Computed values

At the DFT-r2SCAN level, Nb3C2 (Fddd) shows a ΔE_f of -0.6 eV/atom.